{"compound": "reaction TeCl(NCO)(g) → Te(NCO)(g) + Cl(g)", "method": "ωB97M-V//ωB97X-D3(BJ)", "remark": "not checked against measurements", "ΔE_diss(0 K) [eV]": 2.53}
{"compound": "reaction Ru(C2H5)Cp(CO)2* → Ru(cyclo[CCHCHCHCH])(C2H5)(CO)2* + H* on Ru(10-15)", "method": "harmonic transition-state theory on r²SCAN+rVV10//rev-vdW-DF2", "remark": "the same calculation in rev-vdW-DF2 missed its lab check on barriers", "log10 of the rate constant of the forward reaction in s⁻¹ at 200 °C": 9.7, "log10 of the rate constant of the forward reaction in s⁻¹ at 300 °C": 10.2, "log10 of the rate constant of the forward reaction in s⁻¹ at 400 °C": 10.5, "log10(k_rev/s⁻¹) at 300 °C, per site at unit coverages": -7.3, "log10 of the reactive uptake coefficient per gas-surface collision at T = 300 °C": 0.0}
{"compound": "clean (0001) facet of Co", "system": "reaction Ru(tmm)(CO)3 → Ru(tmm)(CO)2* + CO* (Ru(tmm)(CO)3 = tricarbonyl(trimethylenemethane)ruthenium) at a full inhibitor layer of acetylacetone (enol) (bound by Hacac → C5H7O2* + ½ H2; 2.7 per nm²), surface cell area 1.47 nm², p = 10 Pa", "method": "transition-state theory on rev-vdW-DF2//r²SCAN+rVV10", "remark": "not checked against measurements; from a constrained structure, not a true saddle; the inhibitors move aside, over an unknown barrier; the product can fall back, so it assumes a further step that takes 1 s; with estimated vibrations", "log10 of net reaction events per site per second at 150 °C, disregarding competing reactions": -17.6, "log10 of net reaction events per site per second at 250 °C, disregarding competing reactions": -14.5, "log10 of net reaction events per site per second at 350 °C, disregarding competing reactions": -14.0}
{"compound": "uncovered (111) face of rhodium", "system": "Cl atom (bonded to 3 Rh of the surface) of the adsorbed product of the step MoCl5 → MoCl4* + Cl*, θ = 1.01 nm⁻²", "method": "r²SCAN on r²SCAN+rVV10 geometries", "remark": "the product may have lower forms", "atoms-in-molecules (AIM) charge on Cl in the ground state [e]": -0.40, "Bader charge of Cl with the core hole (hole charge included) [e]": 0.00, "ΔN_Bader of the adsorbate (core-hole state minus ground state, overestimates charge transfer)": 0.68}
{"compound": "8-formula-unit CaTiO3 perovskite supercell with 3 Y substituted for Ca and 3 Al for Ti", "system": "one SQS realization, zero-stress geometry, s.g. P1", "method": "DD-PBE0 on r²SCAN+rVV10 geometries", "remark": "not checked against measurements", "calculated bandgap [eV]": 4.14}
{"compound": "InGaZnO4 (amorphous, low density, 5.24 g/cm³)", "system": "O atom (bonded to 2 In, 1 Ga and 1 Zn; 3.18 Å from the defect) at an O vacancy (charge 0; the missing O was bonded to 2 In and 2 Zn; nearest metals In at 1.7 Å, Zn at 1.9 Å, In at 2.1 Å, Zn at 2.1 Å and Ga at 3.4 Å)", "method": "DFT-r2SCAN", "remark": "not checked against measurements; a learned potential made the glass; with the core hole its sign may differ", "initial-state contribution to the O 1s binding energy shift from the average over O atoms in the defect-free film [eV]": -0.16, "initial-state contribution to the O 1s binding energy shift, referenced to the same atom with no defect present [eV]": -0.25}
{"compound": "α-cristobalite SiO2(101) with 4.9 single silanols per nm²", "system": "C atom (in C4H12NO3Si; bonded to 3 H and Si) of the adsorbed product of the step O-SiMe2(NMe2)* + O3 → O-SiMe(NMe2)(CH2-OOOH)* (earlier: SiMe2(NMe2)2 binds at O-H and loses NMe2 as HNMe2), coverage 0.61 per nm²", "method": "HSE06 ΔSCF on r²SCAN+rVV10 geometries", "remark": "its lab check passed, but had no case like this; the product may have lower forms", "C 1s core-electron binding energy (CEBE) from the adsorbate-free substrate's vacuum level on a scale anchored to one measured line [eV]": 290.16}
{"compound": "(101) Al3Ti surface", "space_group": "I4/mmm", "system": "outer planes as cut: Ti/Al/Al/Al at depths of 0.0/0.9/1.8/2.6 Å, axes: 3.8 × 3.8 × 8.6 Å", "method": "rev-vdW-DF2", "remark": "not checked against measurements", "surface energy σ (at mid-range chemical potentials) [J/m²]": 2.81, "surface energy σ (Al-poor limit) [J/m²]": 2.62, "surface energy σ (Al-rich limit) [J/m²]": 3.01}
{"compound": "Ta2O5 in the amorphous state", "system": "one N2 molecule, diffusion bottleneck of a single cell, in an Ta5O5 ring, centered 1.58 Å from the closest atom of the guest-free glass, closest contact d(N–O) = 2.21 Å", "method": "r²SCAN on r²SCAN+rVV10 geometries", "remark": "not checked against measurements; a learned potential made the glass; bonds of the glass change", "permeation barrier (highest point on the lowest-barrier path through the glass, relative to the free gas) [eV]": 4.18, "diffusion barrier (highest point on the lowest-barrier path through the glass, relative to the lowest-energy site) [eV]": 3.14}
{"compound": "orthorhombic Pca2₁ ZrO2", "system": "(001) film at -3% in-plane biaxial strain, single-domain switching via the tetragonal structure", "method": "DFT (LDA)", "remark": "the same calculation in r2SCAN+rVV10 missed its lab check; real films switch at far lower fields", "intrinsic switching field from the maximum slope of the energy path, forward [MV/cm]": 12.1, "backward intrinsic coercive field (maximum-slope estimate from the switching path) [MV/cm]": 12.1}
{"compound": "InAs (F-43m) with S on 6.25% of the As sites (1.1×10²¹ cm⁻³)", "system": "periodic array of neutral dopants, at the undoped r2SCAN+rVV10 lattice, no spin-orbit coupling", "method": "TASK on r²SCAN geometries", "remark": "not checked against measurements; the sampled k-points may miss some valleys", "EF relative to the CB edge [eV]": 1.373}
{"compound": "amorphous In-Ga-O (In:Ga = 2:1) containing one interstitial O2 molecule", "system": "charge -1, as a superoxide ion, with O bonded to Ga at 2.14 Å, In at 2.48 Å, and O bonded to In at 2.31 Å, In at 2.38 Å", "method": "DFT-r2SCAN", "remark": "a learned potential made the glass", "bond length d(O-O) [Å]": 1.315, "highest harmonic vibrational frequency of the defect atoms (host fixed) [cm⁻¹]": 1194, "avg. Bader charge per atom of that O [e]": -0.40}
{"compound": "formation of the CO⁺/RuH(CO)⁻ ion pair in electron collisions with free RuH(CO)2 molecules", "method": "B2GP-PLYP-D3(BJ)//ωB97X-D3(BJ)", "remark": "not checked against measurements; a ground state's spin is unsure; spin-contaminated", "reaction threshold energy from thermochemistry at 0 K [eV]": 14.70}
{"compound": "CdTe", "space_group": "F-43m", "system": "Te-site O at a perfect (undissociated) screw dislocation, Burgers vector 1/2⟨110⟩, line along ⟨110⟩, core structure: shuffle set, in the middle of a six-membered ring, one defect per 18.5 Å of line", "method": "HSE06 on r²SCAN geometries", "remark": "the same calculation in r2SCAN missed its lab check in Si", "segregation energy to the dislocation for charge state 0, sign chosen so that positive means attraction [eV]": 0.76}
{"compound": "amorphous Al2O3 with 7.2 OH per nm²", "system": "reaction OH* + PhCOOH → C7H5O2* + H2O (PhCOOH = benzoic acid), 1.11 nm² cell", "method": "rev-vdW-DF2//r²SCAN+rVV10", "remark": "r2SCAN+rVV10 missed its lab check on barriers; a lower path may exist; an unconfirmed saddle; one patch of a glass that a learned potential made; the slab has a lower form", "ETS relative to the separated reactants [eV]": -1.02}
{"compound": "rhombohedral MoS2", "system": "Cl substituting for S, substitutional site 3a, coordination number 3 with Mo ligands, mean bond length at the site 2.40 Å", "method": "DD-RSH-CAM", "nearest-neighbour distance dNN of Cl (neighbour: Mo), charge 0 [Å]": 2.46, "Cl off-site displacement, q = 0 [Å]": 0.18, "nearest-neighbour distance dNN of Cl (neighbour: Mo), charge -1 [Å]": 2.56, "Cl off-site displacement, q = -1 [Å]": 0.16}
{"compound": "(100)-oriented freestanding β-Ga2O3 (C2/m) film 6 cation layers thick", "system": "indexed with a = 12.2 Å, b = 3.0 Å, c = 5.8 Å, (2×1) slab, each surface with 2 adsorbed HF per 35 Å²", "method": "LDA on r²SCAN+rVV10 geometries", "remark": "not checked against measurements", "surface energy σ (mean of both faces, relative to the crystal and free HF at 0 K) [J/m²]": -0.35, "energy relative to the bulk β (C2/m) phase and free HF at 0 K [meV per cation]": -63.7, "total-energy change on adsorption per HF added to the pristine slab (negative if stabilizing) [eV]": -1.237}
{"compound": "Si(100)-(2×1), with one H on each dimer atom", "system": "reaction Si-H* + Hf(NEtMe)4 → Si-NEtMe* + HfH(NEtMe)3 (ligand's swap with surface hydrogen), 1.18 nm² cell", "method": "transition-state theory on HSE06-D3(BJ)//r²SCAN+rVV10", "remark": "not checked against measurements; crowded by its periodic images; the products lie above the transition state", "log10 of the rate constant in s⁻¹ from the adsorbed state at 100 °C": 0.1, "log10 of the rate constant in s⁻¹ from the adsorbed state at 200 °C": 2.8, "log10 of the rate constant in s⁻¹ from the adsorbed state at 300 °C": 4.5, "log10 of the rate constant in s⁻¹ from the adsorbed state at 400 °C": 5.7}
{"compound": "the gas-phase reaction ZrEtCl3 → ZrHCl3 + C2H4", "method": "transition-state theory on ωB97M-V//PBE0-D3(BJ)", "remark": "not checked against measurements; the saddle lies below the separated products", "log10 of the high-pressure-limit rate constant in s⁻¹ at 200 °C": -0.9, "log10 of the high-pressure-limit rate constant in s⁻¹ at 300 °C": 1.5, "log10 of the high-pressure-limit rate constant in s⁻¹ at 400 °C": 3.1}
{"compound": "isolated Mo⁰–Ba⁰ atom pair", "system": "lowest state found, E(AB) − E(A) − E(B)", "method": "scalar-relativistic ωB97M-V", "remark": "not checked against measurements", "pair potential V(r) at r = 0.8 Å [eV]": 650.2, "pair potential V(r) at r = 0.9 Å [eV]": 414.2, "pair potential V(r) at r = 1 Å [eV]": 270.5, "pair potential V(r) at r = 1.1 Å [eV]": 176.7, "pair potential V(r) at r = 1.2 Å [eV]": 117.1, "pair potential V(r) at r = 1.3 Å [eV]": 77.31}
{"compound": "dissociation step *CCHCHCCHCC → *CHCCHCC + *CHC on the (110) facet of Mo", "method": "harmonic transition-state theory on rev-vdW-DF2", "remark": "this method missed its lab check on barriers", "log10 of the rate constant of the forward reaction in s⁻¹ at 200 °C": 4.0, "log10 of the rate constant of the forward reaction in s⁻¹ at 300 °C": 5.6, "log10 of the rate constant of the forward reaction in s⁻¹ at 400 °C": 6.7, "log10(k_rev/s⁻¹) at 300 °C, per site at unit coverages": -1.2}
{"compound": "4H-SiC", "space_group": "P63mc", "system": "Mo on Si's site, on the quasi-cubic site of Si, net spin 1 μB at charge +1 and 2 μB at charge 0", "method": "HSE06 + one-dimensional multiphonon theory", "remark": "other routes probably dominate; such values missed their lab check badly, and real capture can be far faster", "direct multiphonon-emission cross section for conduction-band electron capture at 300 K, q = +1 [cm²]": 1.9e-23, "direct multiphonon-emission cross section for conduction-band electron capture at 150 K, q = +1 [cm²]": 2.2e-23, "direct multiphonon-emission cross section for conduction-band electron capture at 450 K, q = +1 [cm²]": 3.5e-23, "Cn (300 K, direct multiphonon capture, defect charge q = +1 before capture) [cm³/s]": 3.7e-16, "Ea of the electron capture cross section around 300 K, defect initially in charge state +1 [eV]": 0.02}
{"compound": "the gas-phase dissociation WF3Cl → WF2Cl + F", "method": "CCSD(T)//ωB97X-D3(BJ)", "remark": "not checked against measurements; a ground state's spin is unsure", "ΔE_diss(0 K) [eV]": 5.14}
{"compound": "rutile-phase TiO2", "system": "(111) film clamped to the lattice of SnO2, space group Cc, the ideal rutile cell's axes a ≤ b", "method": "PBEsol on r²SCAN+rVV10 geometries", "remark": "this method missed its lab check", "optical dielectric constant ε_opt (E ∥ a)": 6.38, "clamped-ion permittivity along the b axis": 6.38, "ε∞ (E ∥ c)": 8.12}
{"compound": "free-standing (100)-oriented anatase TiO2 film (I41/amd, 8 cation layers thick)", "system": "2×1 surface unit cell, area 72 Å², HCl adsorbed on both sides, 4 on each", "method": "r²SCAN on r²SCAN+rVV10 geometries", "remark": "not checked against measurements", "surface energy σ (mean of both faces, relative to the crystal and free HCl at 0 K) [J/m²]": -0.20, "total-energy change on adsorption per HCl added to the pristine slab (negative if stabilizing) [eV]": -1.108}
{"compound": "indium gallium oxide (amorphous, 1 In per 5 Ga)", "system": "Ga atom (bonded to 5 O; to 6 O without the defect; 2.30 Å from the defect) at an O vacancy (charge 0; the missing O was bonded to 3 Ga; nearest metals Ga at 1.4 Å, Ga at 1.5 Å, Ga at 2.3 Å, Ga at 2.7 Å and Ga at 3.4 Å)", "method": "DFT-r2SCAN", "remark": "not checked against measurements; a learned potential made the glass; includes a lasting rearrangement of the glass; with the core hole its sign may differ", "initial-state contribution to the Ga 1s binding energy shift from the average over Ga atoms in the defect-free film [eV]": -0.11, "initial-state contribution to the Ga 1s binding energy shift, referenced to the same atom with no defect present [eV]": 0.28}
{"compound": "gaseous Fe(CO)4(SMe2)⁺", "system": "doublet, cation of: tetracarbonyl(dimethyl sulfide)iron", "method": "ωB97X-D3(BJ)", "zero-point energy [eV]": 3.060}
{"compound": "the aqueous cleavage of the Ge-O bond of GeCl2(OH)-OGeH3 (a cluster model of GeO2) by HCl", "system": "3 further explicit waters, etchant at 1 mol/L, its parts already together, associative path", "method": "PBE0-D3(BJ)/SMD//B3LYP-D4", "remark": "this method missed its lab check; in ωB97M-V/SMD it lies below a neighboring minimum, so is no barrier from that side", "G_rel of the 2nd TS (H transfer, 25 °C, reference: reactants at infinite separation) [kJ/mol]": 27.0}
{"compound": "the gas-phase dissociative ionization e⁻ + WOI2 → WI2 + O⁺ + 2 e⁻", "method": "CCSD(T)//ωB97X-D3(BJ)", "remark": "not checked against measurements; some of this molecule's thresholds have a large triples correction", "reaction threshold energy from thermochemistry at 0 K [eV]": 21.19}
{"compound": "clean monoclinic HfO2(-111)", "system": "ordered monolayer of the thiol C6H6S (R-SH → RS* + H*, R = phenyl, H* on a surface anion), 2.29 molecules per square nanometre, with 1 in the computational cell", "method": "rev-vdW-DF2", "remark": "this kind of calculation missed its lab check", "monolayer height, measured from the uncoated surface's highest atom to the molecules' highest atom with H omitted [Å]": 3.4}
{"compound": "gallium zinc oxide (amorphous, 2 Ga per 1 Zn)", "system": "Ga atom (bonded to 4 O; 2.40 Å from the defect) at an O vacancy holding one H (charge +1; as H on metal; the missing O was bonded to 3 Ga; nearest metals Ga at 1.9 Å, Ga at 2.4 Å, Ga at 2.6 Å, Ga at 3.0 Å and Zn at 3.3 Å)", "method": "DFT-r2SCAN", "remark": "such values missed their lab check; a learned potential made the glass; includes a lasting rearrangement of the glass; the sign means little, as η is near 1", "⁷¹Ga quadrupolar coupling constant C_Q [MHz]": 14.4, "η (EFG)": 0.90}
{"compound": "the aqueous cleavage of the Sn-O bond of Sn(OH)3-OZn(OH)(H2O)2 (a cluster model of an oxide of In, Ga, Zn or Sn, such as IGZO or ITO) by H2O2 (keeping its O-O bond)", "system": "3 further explicit waters, etchant at 1 mol/L, an alternative to the lowest path found, a path on which the metal first binds the new group", "method": "ωB97M-V/C-PCM//B3LYP-D4", "remark": "this method missed its lab check; the metal has fewer neighbors than in many solids, so may react far more easily than its film; the metal may hold too few waters; ωB97M-V's barriers on metals are below measured ones; forms with a further bridge, which can be much lower, were left out", "ΔG‡(25 °C, largest rise from reactants or any earlier minimum) [kJ/mol]": 59.9}